{"compound": "TS2 for Si–N bond cleavage in Si(NH2)2(OH)–NHSiH3 (silicon nitride cluster model) by OH⁻ in water", "system": "2 further explicit waters, etchant at 1 mol/L, associative path; at this point: Si-N breaks and 2 H transfers", "method": "ωB97M-V/SMD//B3LYP-D4", "Si–N(leaving group) Wiberg bond index": 0.42, "IAO partial charge of the central Si [e]": 1.74, "leaving N atom charge (IAO) [e]": -1.06}
{"compound": "third TS of aqueous Si–N bond scission by HF in Si(NH2)2(OH)-NHSiH3 (a molecular model of silicon nitride)", "system": "2 further explicit waters, etchant at 1 mol/L, associative path; at this point: H transfer", "method": "ωB97M-V/SMD//B3LYP-D4", "Si–N(leaving group) Wiberg bond index": 0.77, "IAO partial charge of the central Si [e]": 1.79, "leaving N atom charge (IAO) [e]": -1.18}
{"compound": "the second intermediate in the aqueous cleavage of the Si-N bond of Si(NH2)(OH)2-NH2 (a cluster model of silicon nitride) by water (helped by NH3)", "system": "3 further explicit waters, etchant at 1 mol/L, associative path; at this point: adduct", "method": "ωB97M-V/SMD//B3LYP-D4", "Si–N(leaving group) Wiberg bond index": 0.39, "IAO partial charge of the central Si [e]": 1.81, "leaving N atom charge (IAO) [e]": -0.76}
{"compound": "the second intermediate in the aqueous cleavage of the Si-N bond of Si(OSiH3)2(NH2)-NHSiH3 (a cluster model of silicon oxynitride) by HO2⁻ (keeping its O-O bond)", "system": "3 further explicit waters, etchant at 1 mol/L, associative path; at this point: adduct", "method": "ωB97M-V/SMD//B3LYP-D4", "Si–N(leaving group) Wiberg bond index": 0.41, "IAO partial charge of the central Si [e]": 1.77, "leaving N atom charge (IAO) [e]": -0.97}
{"compound": "the fourth intermediate in the aqueous cleavage of the Si-N bond of Si(NH2)3-N(CH3)SiH3 (a cluster model of SiCN) by water", "system": "3 further explicit waters, in pure water, associative path; at this point: adduct", "method": "ωB97M-V/SMD//B3LYP-D4", "Si–N(leaving group) Wiberg bond index": 0.43, "IAO partial charge of the central Si [e]": 1.71, "leaving N atom charge (IAO) [e]": -0.79}
{"compound": "fifth intermediate in the aqueous cleavage of the Si-N bond of SiF2-NH in the ring SiF2NH(SiH2NH)2 (a cluster model of silicon nitride) by water (helped by H3PO4)", "system": "3 further explicit waters, etchant at 1 mol/L, associative path; at this point: adduct", "method": "ωB97M-V/SMD//B3LYP-D4", "Si–N(leaving group) Wiberg bond index": 0.44, "IAO partial charge of the central Si [e]": 1.93, "leaving N atom charge (IAO) [e]": -0.96, "bond order (Wiberg) of the new Si–O linkage": 0.81}